First-principles data

DFT (r2SCAN) run on KLi3PbO4 (P-1) finished: average partial charge on potassium by Bader partitioning = 0.83 e, average partial charge on lithium by Bader partitioning = 0.89 e, average partial charge on lead by Bader partitioning = 1.93 e, average partial charge on oxygen by Bader partitioning = -1.35 e
r2SCAN+rVV10 run on Tl2RaBr8 (C2/m) finished: average partial charge on thallium by Bader partitioning = 1.10 e, average partial charge on radium by Bader partitioning = 1.64 e, average partial charge on bromine by Bader partitioning = -0.48 e